Within r²SCAN+rVV10//rev-vdW-DF2, Mo(CH3)F5* → MoF5* + CH3* on Mo(321) (remark: the same calculation in rev-vdW-DF2 missed its lab check; further bonds break past the saddle) is found to have an activation barrier from the adsorbed reactant of 0.00 eV. the reaction Ru(tmm)(CO)3* → Ru(CH2C(CH)CH2)(CO)3* + H* on Ru(10-11) (tmm: trimethylenemethane) was studied in rev-vdW-DF2 (remark: this method missed its lab check), where its activation barrier from the adsorbed reactant equals 0.55 eV and its energy of the transition state relative to the gas-phase reactant equals -3.75 eV.